Computed values

Ba10(PO4)6S [#147], (01-11) face, top layer O, then Ba, O, O, PO, Ba, O, Ba, O, P and BaO3 by DFT-r2SCAN → surface energy per unit area 0.6 J m-2
rhombohedral BiI3, Li in an interstitial position (Li_i) by r2SCAN+rVV10 with HSE06 band edges (remark: further charges may be stable) → no. of unpaired e⁻ (charge +1) 0.00, no. of unpaired e⁻ (charge 0) 1
BaFe2(P2O7)2 [#2], (001) face, top layer a half layer of Ba, then O, from the bulk band edges by DFT-HSE06 → electron affinity (EA) 4.7 eV
GeSe [#62] by r2SCAN+rVV10 → monolayer thickness between outermost atomic centers 2.59 angstrom, centre-to-centre layer separation in the crystal 5.48 angstrom, minimum interatomic separation between neighbouring layers 3.48 angstrom
SrRu2P2 [#139], dilute solid solution of manganese by DFT-r2SCAN (remark: it replaces Ru; with a chemical potential of -1.13 eV for the replaced atom) → solution energy referenced to the solute's elemental chemical potential -0.25 eV
LaMg2Ni2 [#12], (010) face, top layer LaMg2Ni2, then LaMg2Ni2 by DFT-r2SCAN → surface energy per unit area 1.1 J m-2
Ca2Al2Sn2O9 [#60], missing Al atom (VAl) by r2SCAN with HSE06 band edges (remark: further charges may be stable) → (0/−2) thermodynamic transition level above the valence band edge 2.65 eV, (0/−2) thermodynamic transition level below the conduction band edge 2.18 eV, (−2/−3) thermodynamic transition level above the valence band edge 3.20 eV, (−2/−3) thermodynamic transition level below the conduction band edge 1.64 eV
β-Ga2O3, complex formed by substitutional Mg on the Ga site and substitutional S on the O site (MgGa–SO) by DFT-r2SCAN → (+3/+1) thermodynamic transition level above the valence band edge 0.79 eV, (+1/−1) thermodynamic transition level above the valence band edge 1.12 eV